compound	space group	functional	result
SrLaMg	I4mm	r2SCAN	resistivity times mean free path along worst axis 324 ×10⁻¹⁶ Ω m²
ScInS3	Cmc21	HSE06	calculated band gap 2.67 eV